First-principles data

Crystal, Space group, Theory, Remark, ΔH_mix relative to CoRu2Cu (P4/mmm) and CoAl2Cu (P4/mmm) [meV atom⁻¹]
CoAlRuCu, I4/mmm, LDA, doubtful: it includes the strain energy of another functional's geometry, -53.86
Co2Al3RuCu2, I4mm, r2SCAN, doubtful: the cell and its end members may not have kept one structure, -5.096